Computed values

Formula & Symmetry & Case & Theory & Remark & Mean transverse hole mobility μ$_{h}$ (⊥ loading axis, T = 300 K) [cm²/(V s)] \\
\hline
trigonal Al1 C1 N1 Si1 & P3m1 & uniaxially strained by -2.4% along [11$\bar{2}$0] & PBEsol on HSE06 bands with spin–orbit coupling & doubtful & 55.11 \\